{"compound": "cubic PbSe4Sn3", "space_group": "No. 221", "method": "vdW-DF2", "bulk modulus B [GPa]": 40}
{"compound": "tetragonal ordered Hf0.5Ti0.5N", "space_group": "No. 123", "method": "GGA-PBE", "remark": "doubtful: it includes the strain energy of another functional's geometry", "heat of formation [eV per atom]": -1.7}
{"compound": "Sb2Se3", "space_group": "Pnma", "method": "r2SCAN0", "remark": "doubtful: the k-points may have missed a band edge, or a crossing of bands", "calculated bandgap energy [eV]": 2.0, "expt.": "band gap = 1.2 eV (orthorhombic)"}
{"compound": "AuInTe2", "space_group": "R3m", "system": "(11-20) surface, 6.8 Å film", "method": "GGA-PBEsol", "electron affinity χ [eV]": 4.5}
{"compound": "rhombohedral CGe3Si3Sn", "space_group": "No. 160", "system": "neutral missing germanium atom (v_{Ge}) (site 1 of 3), 32-atom cell", "method": "r²SCAN", "average DOS within approximately ±0.4 eV of the Fermi level [states/eV per atom]": 0.174}
{"compound": "monoclinic CNNbTa(010) surface", "space_group": "No. 8", "system": "6.0 Å film", "method": "GGA-PBE", "average DOS within approximately ±0.2 eV of the Fermi level [states/eV per atom]": 0.663}
{"compound": "cubic NiPtSi(110) surface", "space_group": "No. 216", "system": "7.7 Å film", "method": "LDA", "electron work function [eV]": 5.2}
{"compound": "orthorhombic BiFeI(100) surface", "space_group": "No. 31", "system": "3.7 Å film", "method": "GGA-PBE", "surface energy γ [J/m2]": 0.3}